Computed values

Formula; Case; Theory; Remark; ⁷¹Ga quadrupole coupling constant (C_Q) [MHz]; Quadrupolar asymmetry
amorphous In-Ga-Zn oxide (In:Ga:Zn = 1:4:1); "Ga atom (bonded to 5 O; 3.50 Å from the defect) at an O vacancy holding one H (charge +1; as H on metal; the missing O was bonded to 1 In, 2 Ga and 1 Zn; nearest metals Ga at 1.8 Å, Zn at 2.1 Å, Ga at 2.3 Å, In at 2.4 Å and Ga at 3.5 Å)"; DFT (r2SCAN); "such values missed their lab check; a learned potential made the glass"; 23.7; 0.33